Measurements on unstrained BiFeO3 (R3c) find a density of 8.37 g/cm³. Measurements on unstrained BiFeO3 (rhombohedral, R3c) find a = 5.578, c = 13.862 Å (powder, XRD Rietveld). At the GGA-PBEsol level, rhombohedral BiFeO3 (R3c) (+1.2% biaxial strain in the (0001) plane) shows a unit-cell edge length a of 5.612 Å, a c lattice constant of 13.50 Å, a density of 8.468 g/cm3, a mean nearest-neighbour distance of 2.017 Å, a shortest bond length from O to its first coordination sphere of 1.946 Å and a largest O–ligand distance in the first coordination shell of 2.464 Å.
According to MACE-MPA-0 (machine-learned potential), Ag2Sb2S3Te3 (Cm) has a mean atomic volume of 29.3 Å³ per atom.
According to LAK, Zn2SSe (P-4m2) (+2.25% (001) biaxial strain) has a mean atomic volume of 22.4 Å³ per atom.
At the revPBE level, a sheet of InBiSTe2 shows a calculated minimum direct band gap of 1.040 eV.
At the revPBE+D3(BJ) level, Zn5CaO6 (P3m1) shows an orientationally averaged effective hole mass (harmonic average) of 0.858 m0.
At the HSE06@PBE level, cubic perovskite AlYO3 shows a calculated bandgap energy of 4.67 eV.
At the MEAM (force field) level, fcc Pt (-1% (001) biaxial strain) shows a strain energy per atom of 2.526 meV per atom and a mean biaxial stress (tension positive) of -2.768 GPa.
According to LDA, Ga4C (R-3m) has a density of states N(E) averaged over approximately EF ± 0.2 eV of 0.276 states/eV per atom and an energy relative to the P-43m phase of -102.2 meV per atom.